Simulation summary

According to PBE+D3(BJ), a neutral Mo vacancy (next to 3 S and 3 Se) in Mo2SSe3 [P3m1] (24-atom cell) has a mean outward shift of the defect site's first shell of neighbours of -0.031 Å and a largest shift of a host atom of 0.112 Å. According to DFT (PBEsol), SnSi3CGe3 (0 1 0) [Cm] (film thickness 7.7 Å) has a surface energy of 1.15 J/m². According to DFT (PBEsol), GeSiO4 (0 0 1) [P2/c] (film thickness 7.0 Å) has an electron affinity of 4.20 eV. According to DFT (PBE), PdPtTe2 (11-20) [P-3m1] (film thickness 10.5 Å) has a density of states within about 0.2 eV of the Fermi level of 0.587 states/eV per atom. According to SevenNet-0 (machine-learned potential), P(As) in gallium monoarsenide [P3m1] (sublattice concentration 1/18) has a substitution energy of -0.16 eV. According to DFT (PBE), neutral Va(V) in VMoN2 [P-3m1] (periodic cell with 36 atoms) has a mean outward shift of the defect site's first shell of neighbours of 0.054 Å and a largest shift of a host atom of 0.133 Å. According to AM05, Sn2GeSeTe2 [P3m1] has a computed widest gap near the Fermi level of 0.380 eV and a computed gap between filled and empty levels of 0.380 eV. At the DFT (PBEsol) level, Zr2GeSiS2 [P-4m2] shows a lattice constant a of 3.562 Å and a lattice constant c of 7.996 Å. According to r2SCAN+D3(BJ), Sc4AlGaN6 [C2/m] has an elastic Debye temperature of 853.1 K. According to DFT (PBEsol), RuCo2NiSi8 [Pmmm] has a lattice constant a of 3.777 Å, a lattice constant b of 5.539 Å, a lattice constant c of 7.543 Å, a density of 5.286 g/cm³, a mean distance to the nearest neighbour of 2.314 Å and a mean distance from Co to its 8 nearest neighbours of 2.304 Å. At the vdW-DF2 level, elemental chromium (0 0 1) [Im-3m] (film thickness 7.0 Å) (remark: doubtful) shows a work function of 3.49 eV. In the lab, Cr (Im-3m) shows a work function of 4.6 eV (clean surface). According to DFT (PBEsol), the (110) surface of half-Heusler NiMnSb [F-43m] (6.2 Å film) has a surface energy of 1.44 J/m². At the PET-OMAD-S (machine-learned potential) level, Sc6AlGa3N10 [Amm2] shows a volume of 10.5 Å³ per atom. At the r2SCAN+D3(BJ)-ATM level, the (001) surface of LiNbO3 [C2/c] (9.8 Å film) shows an ionization energy of 6.51 eV. According to PBE+D3(BJ), AuAg [Pmmn] has a density of states within about 0.2 eV of the Fermi level of 0.296 states/eV per atom. At the PBE+D3(BJ) level, Sb4S3SeTe2 [Pm] shows a lattice constant a of 6.980 Å, a lattice constant b of 4.039 Å, a lattice constant c of 9.715 Å, a density of 5.716 g/cm³, a mean distance to the nearest neighbour of 2.784 Å and a β of the conventional cell of 103.3 °. At the r2SCAN+D3(BJ) level, a sheet of tetradymite (Bi2Te2S) [R-3m] (2 layers) shows an electron effective mass of 0.10 electron masses. At the DFT (PBE) level, Si(In) in a sheet of indium(II) selenide (sublattice concentration 1/18) shows a lattice constant a of 4.079 Å, a height between the outermost atoms of 5.431 Å, a mean distance from the doped site to its 4 nearest neighbours of 2.447 Å and a change in area per atom of 0.418 %. According to MACE-MPA-0 (machine-learned potential), Pb5S2Se2Te (11-20) [R-3m] (film thickness 4.3 Å) has a surface energy of 0.15 J/m². At the DFT (PBEsol) level, a neutral Al vacancy (12-fold site) in AgCuAl3 [P3m1] (30-atom cell, from the pure elements) shows a formation energy of 0.19 eV. According to MACE-MPA-0+D3(BJ) (machine-learned potential), HfSiC2 [P3m1] has a lowest optical phonon at the zone centre (negative if imaginary) of -26.64 cm⁻¹. According to DFT (PBE), W4Re (0001) [R-3m] (film thickness 4.5 Å) (remark: doubtful: it includes the strain energy of another functional's geometry) has a surface energy of 3.65 J/m². At the PW91 level, the (100) surface of Cu4Al3 [C2/m] (4.2 Å film) shows a work function of 4.26 eV. At the LAK level, neutral Al(Zr) in Zr2AlC MAX phase [P63/mmc] (32-atom supercell, elemental reference states) (remark: doubtful: it includes the strain energy of another functional's geometry) shows a formation energy of 2.03 eV.